Computed values

| crystal | theory | density of states within about 0.2 eV of the Fermi level [states/eV per atom] | energy relative to the diamond structure [meV/atom] |
|---|---|---|---|
| BC8 elemental tin | DFT (r2SCAN) | 0.258 | 97.86 |